According to DFT (PBEsol), SiO2 (Cc) (+1.5% biaxial strain in the (001) plane, other dimensions held) has an electron effective mass of 0.56 m₀. In experiments on SiO2 (amorphous), the electron mass is 0.5 m_e (film, tunnelling effective mass, thermally grown thin oxide, Fowler-Nordheim tunnelling).